Ca3 Sb4 Zn2 [C2/m, monoclinic]
functional: r2SCAN+rVV10
3d-projected local density of states at the Fermi level per eV per calcium atom: 0.24
3d-projected local density of states at the Fermi level per eV per zinc atom: 0.011
5s-projected local density of states at the Fermi level per eV per antimony atom: 0.026
5p-projected local density of states at the Fermi level per eV per antimony atom: 0.59

Al7 Hf1 [Fm-3m, cubic]
functional: r²SCAN
reflectivity at 450 nm: 68 %
reflectivity at 550 nm: 73 %
reflectivity at 633 nm: 81 %
reflectivity at 650 nm: 81 %

TlAgSnS3 [Pnma]
functional: r²SCAN
cell volume per atom: 23.9 A^3/atom

C8H6N6NiZn [C2/c, monoclinic]
functional: r2SCAN+rVV10
K/μ: 2.96
longitudinal wave speed cL: 4.05 km s⁻¹
S-wave velocity VS: 1.95 km s⁻¹
vm: 2.20 km s⁻¹
Debye temperature TD: 279 K
minimum lattice thermal conductivity: 0.80 W/(m K)